At the r²SCAN with spin-orbit coupling level, 2H-tungsten diselenide shows a spin splitting at the valence edge in r2SCAN of 0.000 meV, a Rashba coefficient of the valence edge in r2SCAN of 0.00 eV Å, a spin splitting at the conduction edge in r2SCAN of 0.000 meV, a Rashba coefficient of the conduction edge in r2SCAN of 0.00 eV Å and a valley splitting of the valence edge in r2SCAN of 0.000 meV.